- FeGe2 [Fmmm], +1% biaxial strain in the (001) plane: CHGNet 0.3.0 (machine-learned potential) energy relative to the unstrained cell 0.961 meV/atom, mean in-plane stress, positive in tension 1.004 GPa
- Ga₃AlAs₄ [Pmm2], ε_biax = -1% in the (100) plane: PET-OMAD-S (machine-learned potential) energy relative to the unstrained cell 1.928 meV/atom, mean in-plane stress, positive in tension -1.375 GPa
- B₂NP [P3m1], ε_biax = -1% in the (112̄0) plane: GFN1-xTB (tight binding) energy relative to the unstrained cell 3.322 meV/atom, mean in-plane stress, positive in tension -6.043 GPa
- ZrTi₂SnS₈, sheet, biaxial in-plane strain ε = +2%: GGA-PBEsol energy relative to the unstrained cell 7.264 meV/atom, mean in-plane stress, positive in tension 1.665 N/m
- In₃GaAs₄ [Pmm2], ε_biax = -1% in the (001) plane: GGA-PBEsol energy relative to the unstrained cell 1.575 meV/atom, mean in-plane stress, positive in tension -0.849 GPa
- Co₂CuAl₂ [R3̄m], (0001) in-plane biaxial strain of -3.6%, no out-of-plane cell relaxation: PET-OMat-S (machine-learned potential) energy relative to the unstrained cell 34.05 meV/atom, mean in-plane stress, positive in tension -13.02 GPa
- CoNiB [Ima2], ε_biax = +0.8% in the (001) plane: PET-OMat-S (machine-learned potential) energy relative to the unstrained cell 1.301 meV/atom, mean in-plane stress, positive in tension 2.976 GPa
- CsLaAl₂Ge₂ [Pmm2], ε_biax = +2.4% in the (001) plane: GGA-PBE (remark: doubtful) energy relative to the unstrained cell 7.592 meV/atom
- antifluorite Li₂O, ε_biax = +1.2% in the (001) plane: GGA-PBE energy relative to the unstrained cell 1.202 meV/atom, mean in-plane stress, positive in tension 2.521 GPa
- AsI₃ [R3̄], uniaxial strain ∥ [11̄00]: -1.6%: r2SCAN+D3(BJ) energy relative to the unstrained cell 0.798 meV/atom, uniaxial stress, positive in tension -0.407 GPa
- SnGeSe₂ [Pmn2₁], ε_biax = +3.6% in the (010) plane: rev-vdW-DF2 energy relative to the unstrained cell 14.38 meV/atom, mean in-plane stress, positive in tension 2.349 GPa
- Hg₄Te₃Se [P4̄3m], uniaxial strain ∥ [110]: -0.8%: PET-OMAD-S (machine-learned potential) energy relative to the unstrained cell 0.154 meV/atom, uniaxial stress, positive in tension -0.212 GPa